First-principles data

Within HSE06, Sn on Ga's site next to a vacancy of Ga in wurtzite GaN (space group P63mc) (net spin 3 μB at charge +1 and 2 μB at charge 0) (remark: the spin is unsure; such values missed their lab check) is found to have a full width at half maximum of the emission band at 0 K for electron capture at charge +1 of 0.34 eV. Within r2SCAN, a pair made of oxygen-site fluorine and an oxygen vacancy in monoclinic hafnia (space group P2_1/c) (on the O site with 4 Hf neighbours at a mean 2.20 Å and the O site with 3 Hf neighbours at a mean 2.08 Å, net spin 1 μB at charge +2 and 0 μB at charge +1, in a metastable form at charge +2) (remark: the pair isn't bound at some charges; the host also self-traps holes; such values missed their lab check) is found to have a full width at half maximum of the emission band at 0 K for hole capture at charge +1 of 0.47 eV. Within HSE06, silicon-site niobium in beta-silicon nitride (net spin 0 μB at charge -3 and 1 μB at charge -4, in a metastable form at charge -3) (remark: one charge is never the lowest (negative U); an unsure charge correction; such values missed their lab check) is found to have a full width at half maximum of the emission band at 0 K for hole capture at charge -4 of 0.53 eV. Silicon-site sulfur in 4H-silicon carbide (space group P6_3mc) (on the quasi-cubic site of Si, net spin 1 μB at charge +1 and 0 μB at charge 0) was studied in DD-r2SCAN (remark: the same atoms are lower as another defect; such values missed their lab check), where its full width at half maximum of the emission band at 0 K for electron capture at charge +1 equals 0.40 eV and its full width at half maximum of the emission band at 0 K for hole capture at charge 0 equals 0.43 eV.